First-principles data

Formula	Case	Functional	Remark	C_Q (e²qQ/h) of ⁷¹Ga [MHz]
amorphous InGaZnO4 cooled from the melt at 3 K/ps	Ga atom (bonded to 6 O at 1.88 to 2.26 Å), undefected host, quenched structure no. 8	HSE06 on r²SCAN geometries	such values missed their lab check; a learned potential made the glass	-12.1